Computed values

Calculations on the Gd-Ir-Zn compound GdIr4Zn (Cmmm, no. 65) with DFT-r2SCAN yield a crystallographic density Dx of 16.14 g/cm3, a cohesion energy of 5.97 eV atom⁻¹ and a DOS at EF of 1.10 per eV per atom. With r2SCAN+rVV10, we obtain for Rb2Ag2HfS4 (rubidium silver hafnium sulfide) (C222, no. 21) a crystallographic density Dx of 4.77 g/cm3, an E_compound − E_competing phases of 14 meV atom⁻¹ and a cohesion energy of 4.19 eV atom⁻¹. Calculations on Tl(PF6)Kr2 (Fm-3m, no. 225) with DFT-r2SCAN yield a crystallographic density Dx of 4.36 g/cm3, an E_compound − E_competing phases of 37 meV atom⁻¹ and a cohesion energy of 3.21 eV atom⁻¹. With DFT-r2SCAN, we obtain for LiCuO2 (lithium copper oxide) (C2/m, no. 12) a crystallographic density Dx of 4.58 g/cm3 and a cohesion energy of 4.04 eV atom⁻¹. With DFT-PBE, we obtain for Ti2FeH2 (titanium iron hydride) (I4/mmm, no. 139) a crystallographic density Dx of 5.37 g/cm3, an E_compound − E_competing phases of 52 meV atom⁻¹, a cohesion energy of 4.42 eV atom⁻¹ and a DOS at EF of 0.24 per eV per atom. With DFT-PBE, we obtain for FeTa3O2 (iron tantalum oxide) (Cmcm, no. 63) a crystallographic density Dx of 13.70 g/cm3, an E_compound − E_competing phases of 607 meV atom⁻¹, a cohesion energy of 6.72 eV atom⁻¹ and a DOS at EF of 0.50 per eV per atom. With r2SCAN+U, we obtain for CsFeF3 (cesium iron fluoride) (Cmmm, no. 65) a crystallographic density Dx of 5.24 g/cm3 and an E_compound − E_competing phases of 19 meV atom⁻¹. Calculations on Co5O9 (cobalt oxide) (Immm, no. 71) with DFT-r2SCAN yield a crystallographic density Dx of 5.80 g/cm3, an E_compound − E_competing phases of 121 meV atom⁻¹, a cohesion energy of 4.58 eV atom⁻¹ and a DOS at EF of 0.34 per eV per atom.